With HSE06 ΔSCF on r2SCAN+rVV10 geometries, we obtain for a surface Si atom (bonded to 3 N, and to N of the adsorbate; 0.4 Å above the adsorbate-free surface's top heavy atom; Si-N 1.67 to 1.77 Å, Si-adsorbate N 1.81 Å) beside reacted Hf(NMe2)4 (split into C6H17HfN3 (on N and Si), H (on N) and C2H6N (on Si)) on clean β-Si₃N₄(10-10) slab (coverage 0.76 per nm²) (remark: its lab check passed, but had no case like this; other products may be lower) a Si 2p3/2 binding energy (referenced to the vacuum level of the adsorbate-free surface, calibrated to one measured line) of 108.52 eV and a Si 2p3/2 BE shift from the substrate signal of 1.08 eV.

With r2SCAN ΔSCF on r2SCAN+rVV10 geometries, we obtain for a surface Si atom (bonded to F and 3 O, and to N of the adsorbate; 0.9 Å below the adsorbate-free surface's top heavy atom) beside intact adsorbed NMe3 on amorphous SiO2 with 4.1 F per nm² (coverage 0.69 per nm²) (remark: its lab check passed, but had no case like this; one small patch, and a learned potential made the glass; the surface is metastable, as it has a lower form) a Si 2p3/2 binding energy (referenced to the vacuum level of the adsorbate-free surface, calibrated to one measured line) of 109.62 eV, a Si 2p3/2 BE shift from the substrate signal of 0.11 eV, a Si 2p3/2 initial-state shift vs. the substrate line of 0.21 eV and a core-hole screening contribution to the Si 2p3/2 BE shift relative to the substrate signal of -0.10 eV.